DFT results

At the rigid-ion Morse (force field) level, the (100) surface of Sr2ZrTiO6 in I4/m (5.6-Å-thick slab) shows a surface formation energy of 1.52 J/m².

At the GGA-PBE level, the (001) surface of rock-salt yttrium monobismuthide (15.8-Å-thick slab) shows a surface formation energy of 0.48 J/m².